Computed values

crystal, space group, system, functional, result
ordered Mg0.25Cd0.25Zn0.5S, "Amm2, No. 38", -, HSE, calculated smallest direct gap 2.874 eV
CoAsS, P213, on the lattice of RhAsS, DD-r²SCANH, calculated smallest direct gap 1.754 eV
CsRbLiGaH6, "P3m1, No. 156", -, DD-r²SCANH, calculated smallest direct gap 3.792 eV
CsLiCdSe2, "I-4m2, No. 119", -, LAK, calculated smallest direct gap 2.377 eV
LiScPtSn, "F-43m, No. 216", -, sX-LDA, calculated smallest direct gap 1.283 eV
AgCuMgSiTe4, "I-4, No. 82", -, r²SCAN+rVV10, calculated smallest direct gap 1.000 eV
MgZn4S5, I-4, -, HSE, calculated smallest direct gap 3.597 eV
Ga4Te3Se, Pm, +3% shear strain between [100] and [010], HSE06+D3(BJ), calculated smallest direct gap 1.039 eV; energy relative to the unstrained cell 2.599 meV/atom; shear stress 1.005 GPa
ordered BBr0.5I2.5, "Pm, No. 6", at 2 GPa, B1WC, calculated smallest direct gap 3.506 eV
Al5P4As, Imm2, at 2 GPa, DD-r²SCANH, calculated smallest direct gap 2.297 eV
Mg2KInS4, "I-42m, No. 121", -, LDA+SOC, calculated smallest direct gap 2.103 eV
Rb4Li2BiSb, "Amm2, No. 38", -3% uniaxial strain along [001], r²SCAN, calculated smallest direct gap 1.118 eV